Formula	Space group	Method	Result
RaSrI$_4$	R$\bar{3}$m	r2SCAN+rVV10	shortest Sr–I distance 3.40 Å; shortest Ra–I distance 3.60 Å
Pu$_2$Br$_2$Cl$_3$	C2/m	r2SCAN+rVV10	shortest Pu–Cl distance 2.87 Å; shortest Pu–Br distance 3.11 Å